Calculated properties

monoclinic Ga$_2$Ag$_2$GeO$_6$ (space group C2/m, No. 12), pressure: 3 GPa
functional: DFT-LDA
V/N: 12 A^3/atom